Calculated properties

At the DFT-r2SCAN level, interstitial He in Cu (Fm-3m) (another low site, He next to 6 Cu, 1.79 Å from the nearest ideal Cu site) shows a QTAIM atomic charge q(He) of -0.12 e and a V_Bader(He) of 3.8 Å³. According to DFT-HSE06, interstitial H in amorphous Ga-Zn oxide (Ga:Zn = 1:2) (mean over 5 sites with 1 Ga + 1 Zn around the site) (remark: a learned potential made the glass; probably too shallow; leaves out levels buried in the valence band) has an E_KS(H, occupied) − E_C at charge state -1 of -2.43 eV. According to RPBE//rev-vdW-DF2, the elementary step CH3CH2C(O)CCHCHCH* + * → CH3CH2C(O)CCHCHC* + H* on Co(0001) has an activation energy from the adsorbed reactant of 0.51 eV. According to PBEsol ΔSCF on r²SCAN+rVV10 geometries, a Cl atom (bonded to Ti, and to Hf of the surface) of intact adsorbed TiCl4 on am-HfO2 with a surface OH concentration of 6.7 per nm² (adsorbed at a surface density of 0.84 × 10¹⁴ per cm²) (remark: its lab check passed, but had no case like this; one small patch, and a learned potential made the glass; a bond of the surface opens) has a binding energy E_b of the chlorine 2p3/2 level with respect to the vacuum level of the surface without adsorbates (calibrated to one measured line) of 203.16 eV. According to DFT-PBEsol, wurtzite AlN:Hf with 6.25% cation-site substitution and 2.08% of cation sites vacant for charge compensation ((0001)-oriented film at -1% biaxial strain, single Al44Hf3N48 special quasirandom structure, monodomain) (remark: not checked against measurements) has a piezoelectric constant e33 of 1.56 C m⁻², a piezoelectric constant e31 of -0.65 C m⁻², a piezoelectric constant e15 of -0.42 C m⁻² and a piezoelectric modulus e31,f of a laterally clamped film of -1.18 C m⁻². At the r²SCAN on r²SCAN+rVV10 geometries level, the reaction Si-O + NH3 → Si-NH2 + H-O of one molecule with one Si-O bond in carbon-doped oxide (SiCOH) with one CH3 for every three Si (amorphous Si30C10O55H30 model) (single 1.62 Å bond picked for low TS energy, attacked Si 4-fold coordinated by O, leaving O 2-fold coordinated by Si, bond angle at that O 122°) (remark: the same calculation in r2SCAN+rVV10 missed its lab check on reaction energies; the glass is a bond-switching model) shows a product-state energy with the free molecule plus empty glass as the zero of energy (negative = more stable) of 0.38 eV. At the PBE0-D3(BJ)//ωB97X-D3(BJ) level, the gas-phase dissociation MoH2F2 → MoH2F + F (remark: not checked against measurements; a ground state's spin is unsure) shows a bond dissociation energy (BDE) at 0 K of 5.25 eV. At the optB88-vdW//r²SCAN+rVV10 level, the reaction HfCp2Me2 → Hf(C5H5)2Me* + Me* (HfCp2Me2 = bis(cyclopentadienyl)dimethylhafnium) on amorphous Al2O3 film surface with an areal OH density of 7.2/nm² (supercell area of 1.11 nm²) (remark: r2SCAN+rVV10 missed its lab check on barriers; one patch of a glass that a learned potential made; other bonds change too; the slab has a lower form) shows a TS energy relative to separated reactants of 0.17 eV. At the ωB97M-V//ωB97X-D3(BJ) level, gas-phase formation of a rearranged O2CH⁺ ion via e⁻ + SiCl3(O2CH) → SiCl3 + O2CH⁺ + 2e⁻ (remark: not checked against measurements) shows a thermodynamic threshold (T = 0 K) of 12.56 eV. At the r²SCAN on r²SCAN+rVV10 geometries level, a surface O atom (bonded to H and Si, and to Al of the adsorbate; donating an H bond to Cl; 0.2 Å above the adsorbate-free surface's top heavy atom; one of 2 alike) beside reacted Al2Cl6 (split into 2 × AlCl3 (on O)) on α-cristobalite SiO2(101) surface with 4.9 single silanol groups per nm² (adsorbed at a surface density of 0.61 × 10¹⁴ per cm²) (remark: other products may be lower) shows a ground-state Bader charge of O of -1.58 e, a q_Bader(O) with the core hole (hole charge included) of -0.95 e and a spread of the O 1s initial-state shifts across like atoms (highest minus lowest) of 0.26 eV. At the binary-encounter-Bethe (BEB) theory on Hartree-Fock orbitals with an ωB97M-V threshold level, gaseous Mo(PhEt)(CO)2 (name: dicarbonyl(ethylbenzene)molybdenum) (remark: not checked against measurements; Hartree-Fock's electronic state may differ from DFT's) shows a total electron impact ionisation cross-section at 8 eV of 0.473 Å², a total electron impact ionisation cross-section at 10 eV of 1.85 Å², a total electron impact ionisation cross-section at 12 eV of 3.26 Å², a total electron impact ionisation cross-section at 15 eV of 5.65 Å², a total electron impact ionisation cross-section at 20 eV of 11.0 Å² and a total electron impact ionisation cross-section at 30 eV of 19.5 Å². At the r²SCAN-D4//ωB97X-D3(BJ) level, the gas-phase dissociative ionization e⁻ + ZrF4(SMe2) → ZrF3(SMe2)⁺ + F + 2 e⁻ (remark: not checked against measurements) shows a thermodynamic threshold (T = 0 K) of 12.52 eV.